Calculated properties

* LaIrPd [Imma], biaxially strained by +3% in the (001) plane: vdW-DF density of states within about 0.2 eV of the Fermi level 0.604 states/eV per atom
* Ta7Ni [I4/mmm]: HSE06 hybrid DFT density of states within about 0.2 eV of the Fermi level 0.592 states/eV per atom
* Zr2PdSi2 [Immm]: WC (remark: doubtful: the average over energy may be far from the value at the Fermi level itself, and can even change the other way) density of states within about 0.2 eV of the Fermi level 0.636 states/eV per atom
* RuFeP2 [P21/m]: PBEsol+SOC density of states within about 0.2 eV of the Fermi level 0.449 states/eV per atom, largest spin moment on one atom 0.306 μB, largest orbital moment on one atom, in size 0.003 μB
* Al2FeCu2 [I4/mmm]: vdW-DF density of states within about 0.2 eV of the Fermi level 0.397 states/eV per atom
* ordered PdGe0.5Si0.5 [Pmc2_1], lattice parameters set to Ni2GeSi values: WC density of states within about 0.2 eV of the Fermi level 0.224 states/eV per atom
* Nb5Te4 [I4/m], under uniaxial strain of +3% in the [001] direction: DFT (PBEsol) density of states within about 0.2 eV of the Fermi level 0.625 states/eV per atom, uniaxial stress, positive in tension 2.888 GPa
* Nb2Se3 [P2_1/m], biaxially strained by +1.2% in the (100) plane: r²SCAN+SOC density of states within about 0.2 eV of the Fermi level 0.470 states/eV per atom
* Si7C [Pm], at 10 GPa: GFN1-xTB (tight binding) density of states within about 0.2 eV of the Fermi level 0.084 states/eV per atom
* SrPdCu4 [P-6m2]: rSCAN (remark: doubtful: the k-mesh, or the interpolation on it, may be too coarse) density of states within about 0.2 eV of the Fermi level 0.284 states/eV per atom
* NaCu2LaP2 [P-3m1]: DFT-LDA density of states within about 0.2 eV of the Fermi level 0.136 states/eV per atom
* ordered Cs1.5Rb1.5Bi [P3m1], biaxially strained by +1.6% in the (0001) plane: LAK density of states within about 0.2 eV of the Fermi level 0.640 states/eV per atom